compound  space group  method  formation energy [eV/atom]
Sr$_{2}$Ge$_{3}$Al$_{5}$  P$\bar{4}$m2, No. 115  r²SCAN  -0.2